| Crystal | Space group | Functional | Result |
|---|---|---|---|
| Sc3Sn4 | Cmcm | r²SCAN | D(EF) 0.40 per eV per atom |
| monoclinic C12H12Br4O2 | C2/c | r2SCAN+SOC | energy separation of the spin-split valence bands 0.00 meV; k-linear spin-splitting coefficient of the valence band 0.00 eV Å; conduction-band spin splitting Δc 0.00 meV; spin-splitting parameter α of the conduction band 0.00 eV Å |
| orthorhombic BaPtGa4 | Cmcm | r²SCAN | spectral extent of optical hyperbolicity 0.00 eV; average imaginary part of the interband relative permittivity (800–2500 nm) 52 |
| tetragonal InAlTe2 | I-42d | r2SCAN+rVV10 | DOS effective mass md* of the conduction band 0.99 m₀; effective density of states in the conduction band at 300 K 2.5e+19 per cm³; spacing of the two lowest CBs 0.45 eV; effective mass (holes) 0.58 m₀; density-of-states mass md* for holes 0.88 m₀; effective density of states in the valence band at 300 K 2.1e+19 per cm³ |
| Ni12Ga3Ge | P4/mmm | r²SCAN | Ni-3d N(EF) per eV per Ni atom 0.63; Ga-4s N(EF) per eV per Ga atom 0.12; Ga-4p N(EF) per eV per Ga atom 0.15; Ge-4s N(EF) per eV per Ge atom 0.047; Ge-4p N(EF) per eV per Ge atom 0.18 |
| tetragonal Rb2CoV2O7 | P-42_1m | r2SCAN+U | electric field gradient (EFG) Vzz at rubidium nuclei 2.27 ×10²¹ V/m²; ηQ(Rb) 0.55; magnitude of the Rb quadrupole coupling constant 7.34 MHz; position of the highest-frequency peak in the rubidium NQR spectrum 3.85 MHz; electric field gradient (EFG) Vzz at cobalt nuclei 6.11 ×10²¹ V/m²; ηQ(Co) 0.00 |
| tetragonal Y4Mg3 | I4/mmm | r²SCAN | bare intraband plasma frequency ħω_p 2.72 eV; lowest principal unscreened plasma frequency 2.02 eV; first (lowest) plasmon energy 11.50 eV; Q_LSP (−ε′/ε″) at 633 nm 0.09; total solar absorptance of an opaque surface 40 %; fraction of daylight transmitted by a 10-nm-thick film 24 % |
| orthorhombic KVO2(SO4)·H2O | P2_12_12_1 | r²SCAN | hole eff. mass (a direction) 2.7 m₀ |
| rhombohedral RbK2SbCl6 | R3 | r2SCAN+rVV10 shifted to the HSE06 gap | photon energy hν at the 1 per micron onset of direct absorption 4.53 eV; theoretical excess of the optical onset over the energy gap 0.00 eV; photon energy hν at the 10 per micron onset of direct absorption 4.58 eV; absorption coefficient at 589 nm from direct transitions 0.00 per μm; ideal PCE at 0.5 μm absorber thickness (direct transitions only) 0.0 % |
| orthorhombic LaRu | Pnma | r²SCAN | Im ε_inter at ħω = 0.5 eV 44; Im ε_inter at ħω = 0.75 eV 41; Im ε_inter at ħω = 1 eV 39; Im ε_inter at ħω = 1.25 eV 37; Im ε_inter at ħω = 1.5 eV 34; Im ε_inter at ħω = 2 eV 24 |
| C10H11NO4 | P-1 | r2SCAN+rVV10 | second-order elastic constant C24 -0.3 GPa; second-order elastic constant C25 1.5 GPa; second-order elastic constant C26 -0.5 GPa; second-order elastic constant C34 -18.9 GPa; second-order elastic constant C35 17.5 GPa; second-order elastic constant C36 -10.1 GPa |
| triclinic V4O5(AsO4)2 | P1 | r²SCAN | cell volume per atom 11 Å³/atom |
| tetragonal Sr2Au4InGe3 | P-4m2 | r²SCAN | formation enthalpy -0.5 eV atom⁻¹ |
| orthorhombic BaIn2Sn6 | Immm | r²SCAN | NN Sn–Sn separation 2.88 Å; shortest In–Sn distance 3.26 Å; shortest Ba–Sn distance 3.46 Å |
| TiNbPd | P4/nmm | r²SCAN | bare intraband plasma frequency ħω_p 4.12 eV; lowest principal unscreened plasma frequency 3.29 eV; first (lowest) plasmon energy 11.49 eV; Q_LSP (−ε′/ε″) at 633 nm 0.09; total solar absorptance of an opaque surface 36 %; fraction of daylight transmitted by a 10-nm-thick film 17 % |
| monoclinic MgMn6GaGe5 | Cm | r²SCAN | normalized volume derivative of the magnetic moment, (V/M)(dM/dV) 1.36; inverse volume compressibility 73.7 GPa |
| BaTh2S5 | P21/c | r2SCAN+rVV10 | Bader partial charge averaged over Ba sites 1.48 e; Bader partial charge averaged over Th sites 2.38 e; Bader partial charge averaged over S sites -1.25 e |
| LiRhSnO4 | Imma | r²SCAN | second-order elastic constant C44 71.4 GPa; second-order elastic constant C55 66.0 GPa; second-order elastic constant C66 50.0 GPa |
| monoclinic Sc4Pd3Pt2 | C2/m | r²SCAN | Bader partial charge averaged over Sc sites 1.61 e; Bader partial charge averaged over Pd sites -1.02 e; Bader partial charge averaged over Pt sites -1.69 e |
| Fe2HfIn | Pmma | r²SCAN | per-atom electron population of the occupied In(5p) states 2.5; occupied In 5p band center relative to the Fermi level -3.24 eV |
| Ag13Zn3 | Amm2 | r²SCAN | Ag-4d N(EF) per eV per Ag atom 0.041; Zn-3d N(EF) per eV per Zn atom 0.004 |
| orthorhombic V2CoNi5 | Pbam | r²SCAN | V magnetic moment 0.97 μB; Co magnetic moment -1.25 μB |
| monoclinic V2Te3 | P2_1/m | r²SCAN | magnitude of the V spin magnetic moment with spin-orbit coupling 2.03 μB |
| tetragonal BaAuGe3 | I4mm | r²SCAN | C_abs/V of a small sphere in water (400–700 nm) 13 μm²/μm³; C_abs/V of a small sphere in water (700–1350 nm) 4.0 μm²/μm³ |